Simulation summary

Compound  Case  Method  Remark  Result
DB_As (back bonds to two Ga) near the interface between Al$_2$O$_3$ and (001)-oriented GaAs with As termination  0.7 Å into the GaAs from interface 1, the upper As-terminated (001) face of GaAs against Al2O3, total charge 0, reaction: among the atoms of As-H + H2O, a step that breaks As-H and O-H and forms As-As, Al-O and H-H  r2SCAN  one path at one site in one model; a more direct path may be much lower; not checked against measurements  energy of the transition state relative to the neutral passivated site alone and H2O in the gas -0.12 eV
near-interfacial In DB backed by one O and two P in the Al$_2$O$_3$/InP(001) heterostructure (In-terminated substrate)  0.4 Å into the InP from interface 2, the lower cation-terminated (001) face of InP against Al2O3, total charge 0, reaction: In-H + H2O → In-OH + H2  r²SCAN+rVV10  one path at one site in one model; an end point may not be fully relaxed; not checked against measurements  energy of the transition state relative to the neutral passivated site alone and H2O in the gas 0.02 eV; energy of the final state relative to the neutral passivated site alone and H2O in the gas -1.21 eV
a Si dangling bond (backed by three Si) near the interface of HfO2 on Si(001)  0.7 Å into the Si from interface 2, the lower (001) face of Si against HfO2, total charge 0, reaction: Si-H + H2O → Si-OH + H2  RPBE  one path at one site in one model; an end point may not be fully relaxed; more than one step, with one saddle converged; not checked against measurements  energy of the transition state relative to the neutral passivated site alone and H2O in the gas 0.65 eV
a Ga dangling bond (backed by three N) near the interface of SiO2 on the polar faces of Al0.25Ga0.75N  0.6 Å into the Al0.25Ga0.75N from interface 1, the metal face, (0001), of Al0.25Ga0.75N against SiO2, total charge 0, reaction: among the atoms of Ga-H + H2O, a step that breaks Ga-H and O-H and forms Ga-O and H-H  RPBE  one path at one site in one model; a more direct path may be much lower; not checked against measurements  energy of the transition state relative to the neutral passivated site alone and H2O in the gas -0.44 eV